Computed values

| formula | symmetry | case | experimental value | method | result |
|---|---|---|---|---|---|
| rhombohedral Ba₄PbO₆ | R3̄c | - | - | DFT-HSE06 | calculated energy band gap 3.26 eV |
| hexagonal Ni₃Sn₂Sb | P6/mmm | - | - | DFT-r2SCAN | ΔEf -0.13 eV atom⁻¹ |
| monoclinic zirconium monosilicide | P2₁/c | NM calculation | ZrSi (B27, Pnma): band gap 0 eV (metallic, no gap) | DFT-r2SCAN | calculated energy band gap 0.00 eV |
| InAlF6 | Fm-3m | - | - | DFT-r2SCAN | ΔEf -3.32 eV atom⁻¹ |
| orthorhombic Hf₂ZnN | Cmcm | (150) facet | - | DFT-r2SCAN | work function Φ 3.55 eV |
| Zn2TiO4 | P4122 | - | - | DFT-r2SCAN | modulus of rigidity (G) 66 GPa; E-modulus 175 GPa |
| rhombohedral Lu₁₅BiO₂₄ | R3̄ | - | - | DFT-r2SCAN | mass density 9.40 g/cc; energy relative to the most stable decomposition products 9 meV atom⁻¹; atomization energy per atom 7.02 eV atom⁻¹ |
| tetragonal V₂Re | I4/mmm | (116) facet | - | DFT (LDA) | E_surf 3.81 J m-2 |